First-principles data

YFe2Sn2 (I4/mmm, tetragonal), in the YPd2Sn2 lattice / WC / net moment 1.00 μB per atom
NpRh2Ge2 (I4/mmm, tetragonal) / r2SCAN meta-GGA / net moment 0.87 μB per atom
Co2Cu4AgPt (Pmm2) / OFR2 / net moment 0.48 μB per atom
W2CoPtNi2 (P4mm, tetragonal) / r2SCAN meta-GGA / net moment 0.36 μB per atom
strontium iron tungstate (Fm-3m, cubic), spins antiparallel between neighbouring (111) planes / BEEF-vdW / net moment 0.00 μB per atom
Pt3Ni4Cu (I4/mmm, tetragonal) / HSE06 hybrid DFT / net moment 0.52 μB per atom
RuCuF6 (P-31c) / DFT (PBEsol) / net moment 0.38 μB per atom
RuNiCo4 (C2/m, monoclinic) / DFT (PBEsol) / net moment 1.32 μB per atom
Y3Co7Pt2 (R-3m) / rev-vdW-DF2 / net moment 0.65 μB per atom
Mn5Co6Ge (Immm, orthorhombic), +2% uniaxial deformation along [001], cell otherwise fixed / DFT (PBEsol) / net moment 1.75 μB per atom
Ni12AlAgCu2 (P-1, triclinic), biaxially strained by +1.5% in the (010) plane / DFT (PBEsol) / net moment 0.30 μB per atom
PbMn2F6 (P-31m), spins ferromagnetic / optB88-vdW / net moment 1.11 μB per atom
FeB2 (P6/mmm), on the lattice of AlB2 / PBEsol+SOC / net moment 0.91 μB per atom
Fe3Ni (Immm, orthorhombic), in the Fe3Pt lattice / mBEEF / net moment 2.37 μB per atom
VCrPt6 (P4/mmm, tetragonal), biaxially strained by +0.75% in the (001) plane / DFT (PBEsol) / net moment 0.49 μB per atom
V4Cd5O12 (C2/c, monoclinic), in the V4Mn5O12 lattice / DFT-LDA / net moment 0.28 μB per atom
Mn2NiMg3 (P4/mmm, tetragonal) / DFT (PBEsol) / net moment 1.07 μB per atom
La3VSb5 (P63/mcm) / EV93 / net moment 0.18 μB per atom
D03-ordered triiron aluminide, (111) in-plane biaxial strain of +2%, no out-of-plane cell relaxation / DFT (PBEsol) / net moment 1.49 μB per atom [observed: unstrained Fe3Al (Fm-3m): saturation moment per atom = 1.3 μB]
FeNbGe2 (Pmmn, orthorhombic), 90° spin-spiral state / DFT (PBEsol) / net moment 0.00 μB per atom
MnPtCu2 (P4/mmm, tetragonal), at p = 10 GPa / HSE06 hybrid DFT / net moment 1.18 μB per atom
CrPd2Ag6 (C2/m) / vdW-DF-C09 / net moment 0.45 μB per atom
ScVTa2O8 (P2, monoclinic), biaxially strained by -1.5% in the (001) plane / r2SCAN meta-GGA / net moment 0.17 μB per atom
FeCu2Zn (P4/mmm, tetragonal) / DFT (PBEsol) (remark: doubtful: a reported test of magnetic order or of stability may not show what is said of it) / net moment 0.63 μB per atom
CrZrNbN3 (I4mm, tetragonal) / r2SCAN meta-GGA / net moment 0.49 μB per atom
Gd3Al (P4mm, tetragonal) / HSE06 hybrid DFT (remark: not the ground state) / net moment 0.00 μB per atom
Sr2CoPO6 (Fm-3m, cubic) / MS-B86bl / net moment 0.40 μB per atom
Mn3Co4Ge (Cmmm, orthorhombic) / DFT (PBEsol) (remark: doubtful: it relaxed to a cell whose proportions differ from the given one's by over 8%) / net moment 1.63 μB per atom
VN4 (P-1) / LDA+SOC (remark: not the ground state) / net moment 0.31 μB per atom
Ru5Si3 (Cmmm, orthorhombic) / r2SCAN meta-GGA / net moment 0.17 μB per atom
CoNi5 (P2/m), +1.5% biaxial strain in the (100) plane, other dimensions held / DFT (PBEsol) / net moment 0.80 μB per atom
CrNi6Sn (P4/mmm, tetragonal) / PBEsol+SOC / net moment 0.23 μB per atom